First-principles data

crystal; space group; system; theory; remark; result
BiK2NbO6; Fm-3m, cubic; -; PBE; -; compression modulus 131 GPa
BaCaTi2O6; P4mm; -1.5% biaxial strain in the (001) plane; rigid-ion Morse (force field); doubtful: it relaxed to a cell whose proportions differ from the given one's by over 8%; cell volume per atom 11.9 Å³/atom
Mo3O12W; -; isolated sheet, isotropic in-plane strain of +2%; r2SCAN; doubtful; electron affinity 6.97 eV
In2Ga3AlP6; P3m1; on the lattice of In2Ga3AlAs6; r2SCANh; -; calculated bandgap 1.28 eV
Cu3Ni5; I4/mmm; -; PBEsol; -; "N(E) within ~0.2 eV of EF 1.300 states/eV per atom; spin polarization near the Fermi level -54.21 %; largest on-site spin moment 0.434 μB"
Cl4CoLi2; Cmmm, orthorhombic; -; SevenNet-l3i5 (machine-learned potential); -; cell volume per atom 19.4 Å³/atom
CuFPSn; P4/mmm, tetragonal; +1.5% shear deformation between [001] and [100]; PBE; -; "avg. NN distance rNN 2.264 Å; shortest Sn–neighbor distance in the first coordination shell 2.264 Å; distance from tin to the furthest atom in its first coordination sphere 2.264 Å"
TiReGe; P-62m; -; PBE; -; cell volume per atom 15.3 Å³/atom